Computed values

With optB86b-vdW, we obtain for 2L-SnS2 (antiparallel, AbC AcB → AbC BaC sliding) (stacking written from the bottom layer up, anion sites capitalized) (remark: not checked against measurements; sensitive to the choice of valence shells) a binding energy per area between adjacent layers of 19.86 meV/Å², an energy barrier for interlayer sliding of 18.84 meV per unit cell, a sliding barrier per area ΔE/A of 1.616 meV/Å² and a critical shear stress for interlayer sliding of 388 MPa.
Calculations on monolayer SnSe2 on a polar monolayer of α-In2Se3-type Ga2Se3 (1×1 on 1×1 cells, the polar layer strained to fit, the polar layer's dipole away from SnSe2, which lies on its sixfold side) with optB86b-vdW (remark: not checked against measurements) yield a binding energy per area between adjacent layers of 21.32 meV/Å² and an interlayer distance between facing atomic planes of 2.950 Å.